cubic Ir (Fm-3m, cubic), freestanding 0.39-nm-thick (100)-oriented thin film, 2 monolayers / r2SCAN (remark: the relaxation wasn't fully converged; magnetic here, unlike the bulk, perhaps spuriously; functionals differ widely on its moments) / maximum atomic magnetic moment: 0.45 Bohr magnetons / Σμ_i over all atoms in the 2-atom cell: 0.90 Bohr magnetons
β-Si3N4 (P63/m), interstitial C, charge 0, spin 1, about Cs symmetry, nucleus: Si with 3 N at 1.71 to 1.74 Å and 1 C at 1.86 Å, 2.35 Å from the atom with the most spin / HSE06 (remark: the isotropic part lacks core polarization) / eigenvalue of A(²⁹Si) closest to zero: -37.8 MHz / intermediate-magnitude principal value of the ²⁹Si hyperfine tensor: -38.5 MHz / ²⁹Si HF tensor principal value A_ii (largest in magnitude): -49.2 MHz
gas-phase dissociative electron attachment e⁻ + StBu → (CH3)2CS⁻ + CH3, parent molecule: tert-butanethiyl radical / r2SCAN-D4//ωB97X-D3(BJ) (remark: not checked against measurements) / thermodynamic threshold energy at 0 K: 0.78 eV
gas-phase reaction WOCl4(NHMe2) → WOCl4 + HNMe2 / a collision-limit estimate on ωB97M-V//PBE0-D3(BJ) (remark: not checked against measurements) / upper-bound log10 k(p→∞) at 200 °C, with k in s⁻¹: 7.4 / upper-bound log10 k(p→∞) at 300 °C, with k in s⁻¹: 9.3 / upper-bound log10 k(p→∞) at 400 °C, with k in s⁻¹: 10.7
amorphous gallium-zinc oxide (5:1 Ga:Zn), Ga atom (bonded to 4 O at 1.83 to 1.86 Å) (the lower in coupling of 2 such), sample 2, generated by quenching, no defect introduced / r2SCAN with semicore states (remark: such values missed their lab check; a learned potential made the glass) / ⁷¹Ga quadrupole coupling C_Q (eQV_zz/h): 10.5 MHz
O vacancy close to the interface between Al2O3 and the cation-terminated (001) surface of In0.5Ga0.5As, 1.0 Å into the amorphous Al2O3 from interface 1, the upper cation-terminated (001) face of In0.5Ga0.5As against Al2O3, total charge +1, reaction: H in the O vacancy → the vacancy + H on a nearby anion / HSE06 (remark: one path at one site in one model; not checked against measurements) / energy barrier from the initial state to the transition state: 2.42 eV / E_TS − E_FS: 0.93 eV / energy of reaction (final minus initial state): 1.49 eV
freestanding (001)-oriented ZrO2 thin film 4 cation layers thick, cut from the ferroelectric orthorhombic Pca2_1 phase, bulk polarization along c, both surfaces with 2 H2O adsorbed apiece per 27 Å² cell, surface polarity assigned as cleaved / r2SCAN+rVV10 (remark: not checked against measurements; the film left that phase as it relaxed, and what it became depends on the search) / mean cation–anion bond length in cation layer 1 (numbered from the positively polarized face): 2.139 Å / mean cation–anion bond length in cation layer 2 (numbered from the positively polarized face): 2.130 Å / mean cation–anion bond length in cation layer 3 (numbered from the positively polarized face): 2.130 Å / mean cation–anion bond length in cation layer 4 (numbered from the positively polarized face): 2.139 Å
ZnSe, Cu at the Zn position / HSE06 (remark: this method missed its lab check on levels) / emission FWHM at 300 K for electron capture in charge state 0: 0.25 eV
pristine TiN(100), MoCl5 adsorbed on a full inhibitor layer of butylphosphonic acid (bound by BuPO3H2 → PC4H10O3* + ½ H2; 5.6 per nm²), 1.78 nm² surface unit cell, gas-phase pressure of 10 Pa / transition-state theory on rev-vdW-DF2//r2SCAN+rVV10 (remark: not checked against measurements; the adsorbed precursor is ionized, so this holds only at about one per cell; with estimated vibrations) / log10 of the equilibrium site occupancy (fraction of sites) by the intact molecule at 400 °C, neglecting reactions: -6.6
bare monoclinic HfO2(-111), band of the symmetric N-C stretch of CH3 bonded to N (mixed with the rock of CH3 bonded to N; one mode per cell) at the reacting site after the step SiMe3(NMe2) → SiMe3* + NMe2*, 1.3 nm² cell / rev-vdW-DF2 (remark: such values missed their lab check in r2SCAN+rVV10; the product may have lower forms) / harmonic wavenumber: 857 cm⁻¹
diamond cubic Si (Fd-3m), Ga on Si's site next to Ga on Si's site, charge -1, spin 1/2, about D3d symmetry, nucleus: Ga with 3 Si at 2.38 Å and 1 Ga at 2.59 Å, part of the defect and with the most spin, mean of 2 alike / PBEsol on HSE06 geometries (remark: the isotropic part lacks core polarization) / ⁶⁹Ga isotropic hyperfine coupling: 49.1 MHz / dipolar hyperfine coupling T(⁶⁹Ga) (A∥ = A_iso + 2T): 62.5 MHz
gas-phase reaction BCl2(acac) → BCl(acac) + Cl, acac: acetylacetonato / ωB97M-V//PBE0-D3(BJ) (remark: not checked against measurements) / reaction enthalpy for bond cleavage at 298 K: 328.8 kJ/mol / G(products) − G(reactants) at 298 K and 1 bar: 289 kJ/mol / G(products) − G(reactants) at 500 K and 1 bar: 260 kJ/mol / G(products) − G(reactants) at 700 K and 1 bar: 231 kJ/mol
adsorbate-free Co (0001) facet, surface Co atom (bonded to 9 Co, and to O of the adsorbate; 0.1 Å above the adsorbate-free surface's top heavy atom; one of 3 alike) beside adsorbed atomic O, adsorbed at an areal density of 1.19/nm² / PBEsol ΔSCF on r2SCAN+rVV10 geometries (remark: its calibration, in a metal, may not carry over; about the mean of a spin-split line) / binding energy of the Co 2p3/2 photoemission line (zero at the Fermi level, calibrated using one measured line): 778.35 eV
amorphous In-Ga-Zn oxide (In:Ga:Zn = 1:2:1), In atom (with a share of the trapped electrons; neighbours O at 2.14, 2.20, 2.25, 2.26 and 2.27 Å; nearest metal Ga at 2.81 Å; 2.0 Å from the defect) at an O vacancy holding one H (charge -1; as H on metal; the missing O was bonded to 1 In, 2 Ga and 1 Zn; nearest metals Ga at 1.8 Å, In at 2.0 Å, In at 2.2 Å, Zn at 2.5 Å and In at 3.2 Å) / r2SCAN (remark: such values missed their lab check, which had only other elements; a learned potential made the glass; the structure isn't a minimum in HSE06; metals trap two of the electrons, and in HSE06 such forms are almost never as stable as charge +1; the sign means little, as η is near 1) / nuclear quadrupole interaction constant C_Q(¹¹⁵In): -108 MHz / electric field gradient asymmetry parameter: 0.86
isolated slab with 8 metal-atom layers built from bulk P42/nmc Hf0.5Zr0.5O2 in the (112) orientation, indexed using lattice parameters 3.6, 3.6 and 5.2 Å, Hf planes alternating with Zr planes, 2 exchange(s) of type O → 2 F per 37 Å² on each of the two surfaces / LDA on r2SCAN+rVV10 geometries (remark: not checked against measurements) / E_surf (mean of both faces, relative to the crystal and free HF and H2O at 0 K): -0.48 J/m2 / energy with respect to the bulk monoclinic (P21/c) phase and isolated HF and H2O molecules at 0 K: -52.5 meV per cation / E(parent bulk) − E(monoclinic P21/c bulk): 84.7 meV per cation / absolute electrostatic potential energy difference between the vacuum regions on either side of the slab: 0.01 eV
c-BN, Fe at the B position, neutral defect with 5 unpaired electrons, concentration 1 × 10²⁰ cm⁻³ / r2SCAN + T-matrix and Boltzmann transport (remark: this method missed its lab check; leaves out scattering by the defect's spin or reorientation) / mean phonon-defect scattering rate τ⁻¹ at 3 THz from the force-constant perturbation V_K alone: 0.15 ns⁻¹ / mean phonon-defect scattering rate τ⁻¹ at 4 THz from the force-constant perturbation V_K alone: 0.51 ns⁻¹ / mean phonon-defect scattering rate τ⁻¹ at 6 THz from the force-constant perturbation V_K alone: 3.1 ns⁻¹ / mean phonon-defect scattering rate τ⁻¹ at 8 THz from the force-constant perturbation V_K alone: 14 ns⁻¹ / mean phonon-defect scattering rate τ⁻¹ at 12 THz from the force-constant perturbation V_K alone: 180 ns⁻¹ / mean phonon-defect scattering rate τ⁻¹ at 16 THz from the force-constant perturbation V_K alone: 130 ns⁻¹
a parallel bilayer of HfSe2 on ZrSe2 in AbC BcA stacking, sites lettered from the bottom, anions in capitals, strained to a common lattice / HSE06-D3(BJ) on r2SCAN+rVV10 geometries (remark: not checked against measurements; sensitive to the layer spacing, which this method didn't relax) / total energy relative to the AbC AbC-stacked bilayer: 43.54 meV per unit cell
α-GeTe (R3m), Ni on Ge's site / HSE06 / nearest-neighbour distance d_NN of Ni (neighbour: Te), charge 0: 2.68 Å / nickel displacement from the lattice site in the 0 charge state: 0.03 Å / nearest-neighbour distance d_NN of Ni (neighbour: Ge), charge -2: 2.40 Å / nickel displacement from the lattice site in the -2 charge state: 2.73 Å
gas-phase dissociation Ge(OH)(OtBu) → Ge(OH) + OtBu / PBE0-D3(BJ)//ωB97X-D3(BJ) (remark: not checked against measurements) / bond dissociation energy (BDE) at 0 K: 3.87 eV
the reaction SiCl2F* → SiClF* + Cl* on Si-terminated CoSi2(111) / harmonic transition-state theory on rev-vdW-DF2 (remark: this method missed its lab check on barriers) / log10 k_f(200 °C) in s⁻¹: 9.0 / log10 k_f(300 °C) in s⁻¹: 9.6 / log10 k_f(400 °C) in s⁻¹: 10.1 / log10 of the site-normalized backward rate constant in s⁻¹ at unit coverages, 300 °C: 11.0
a-Hf2Si2O5N2, reaction Si-N + H2O → Si-OH + H-N of one molecule with one Si-N bond, at one 1.69 Å bond picked as typical, with the attacked Si bonded to 3 O and 1 N, and the leaving N to 2 Si and 1 Hf at angles of 121° and 139° to the bond / r2SCAN+rVV10 (remark: not checked against measurements; a learned potential made the glass; other bonds change too; the search is unsure in glasses with a metal) / energy of the unreacted molecule adjacent to the bond vs. the isolated molecule and guest-free glass: -0.35 eV
amorphous HfF4, reaction Hf* + F* + CH3OH(g) → Hf(OCH3)* + HF(g) at a top Hf atom (originally bonded to 6 F), 1.39 nm² cell / r2SCAN+rVV10 (remark: not checked against measurements; one site of one small amorphous model) / ΔE_rxn for the ligand-uptake step: 0.02 eV
appearance of Br⁺ from gaseous SeBr2 under electron impact (co-products: SeBr + 2 e⁻) / r2SCAN-D4//ωB97X-D3(BJ) (remark: not checked against measurements) / thermodynamic threshold energy at 0 K: 13.87 eV
gas-phase reaction SnH2Cl2 → SnH2Cl + Cl / a collision-limit estimate on ωB97M(2)//PBE0-D3(BJ) (remark: not checked against measurements) / upper-bound log10 k(p→∞) at 200 °C, with k in s⁻¹: -25.2 / upper-bound log10 k(p→∞) at 300 °C, with k in s⁻¹: -17.8 / upper-bound log10 k(p→∞) at 400 °C, with k in s⁻¹: -12.7
the gas-phase reaction Co(MeCp)(CO)2 → Co(CO)2 + MeCp / a collision-limit estimate on CCSD(T)//PBE0-D3(BJ) (remark: not checked against measurements; a large T1 diagnostic) / upper-bound log10 k(p→∞) at 200 °C, with k in s⁻¹: -23.6 / upper-bound log10 k(p→∞) at 300 °C, with k in s⁻¹: -16.0 / upper-bound log10 k(p→∞) at 400 °C, with k in s⁻¹: -10.7
InGaZnO4 quenched into the amorphous state at 270 K ps⁻¹, O atom (bonded to 2 In and 1 Ga; 2.75 Å from the defect) at interstitial H (charge -1; as H on metal; nearest metals Ga at 1.7 Å, In at 2.0 Å, In at 2.7 Å, Ga at 3.1 Å and Ga at 3.1 Å) / HSE06 on r2SCAN geometries (remark: such values missed their lab check; a learned potential made the glass; usually not the lowest form at this charge) / ¹⁷O quadrupolar coupling constant C_Q: 5.06 MHz
a-Ta2O5 with an OH site density of 4.7 sites/nm², reaction O-H* + MoO2Cl2 → O-MoOCl2(OH)* at a full inhibitor layer of acetic acid (bound by AcOH + OH* → C2H3O2* + H2O; 3.9 per nm²), less one molecule per cell,, supercell area of 1.27 nm² / ωB97M-V//r2SCAN+rVV10 (remark: not checked against measurements; one patch of a glass that a learned potential made; other bonds change too; the slab has a lower form) / reaction energy from the separated reactants to the adsorbed products: -1.09 eV
amorphous SiO2 with 4.1 OH per nm², reaction O-H* + MoO2Cl2 → O-MoO2Cl* + HCl at a full inhibitor layer of butyl(dimethylamino)dimethylsilane (bound by SiMe2(nBu)(NMe2) + H* → SiC6H15* + C2H7N; 2.1 per nm²), 1.45 nm² cell, gas at 10 Pa / transition-state theory on optB88-vdW//r2SCAN+rVV10 (remark: not checked against measurements; one patch of a glass that a learned potential made; the slab has a lower form; with estimated vibrations) / log₁₀ of the net reaction rate per surface site (s⁻¹) at 250 °C, side reactions ignored: -3.5 / log₁₀ of the net reaction rate per surface site (s⁻¹) at 400 °C, side reactions ignored: -2.8 / log₁₀ of the net reaction rate per surface site (s⁻¹) at 550 °C, side reactions ignored: -2.3
Nb-substituted In2O3 (Ia-3, 3.12% of In atoms replaced, dopant density 9.5×10²⁰ cm⁻³), ordered array of neutral impurities, 6 nearest-neighbor O, pure host's r2SCAN lattice, local symmetry 2, spin-orbit coupling neglected / r2SCAN (remark: not checked against measurements; another form is close in energy, and other methods may prefer it) / penetration of the Fermi level into the conduction band: 1.543 eV
alpha-Ga2O3 (R-3c, rhombohedral), P at the Ga position, direction-averaged, at a neutral defect density of 1e20 cm^-3 / r2SCAN + T-matrix and Boltzmann transport (remark: this method missed its lab check) / lattice contribution to the thermal conductivity at 200 K: 22.5 W/m-K / lattice contribution to the thermal conductivity at 400 K: 10.6 W/m-K / lattice contribution to the thermal conductivity at 600 K: 7.09 W/m-K
e + IrO2I2 → I + IrO2I+ + 2e (dissociative ionization, gas phase) / CCSD(T)//ωB97X-D3(BJ) (remark: not checked against measurements; some of this molecule's thresholds have a large triples correction) / thermodynamic threshold energy at 0 K: 9.97 eV
amorphous In-Ga-Zn oxide (In:Ga:Zn = 2:1:1), Ga atom (bonded to 4 O; 3.15 Å from the defect) at an O vacancy (charge 0; the missing O was bonded to 1 In, 1 Ga and 1 Zn; nearest metals Ga at 1.5 Å, In at 1.7 Å, Zn at 2.0 Å, Ga at 3.1 Å and Zn at 3.5 Å) / HSE06 on r2SCAN geometries (remark: such values missed their lab check; a learned potential made the glass) / ⁷¹Ga quadrupole coupling C_Q (eQV_zz/h): -16.7 MHz